RbScO₂ (#33) was studied in DFT-r2SCAN, where its theoretical electronic band gap equals 4.13 eV.
Within DFT-HSE06, Al₁₇O₂₄(AsO₄) (#146) is found to have a theoretical electronic band gap of 2.55 eV.
Within DD-r²SCANH with spin-orbit coupling, ZnAl₂As₂Te (#36) is found to have a theoretical electronic band gap of 2.48 eV.
Within r²SCAN+rVV10, CsIn4As3Se2 (C2/c) is found to have a theoretical electronic band gap of 0.98 eV.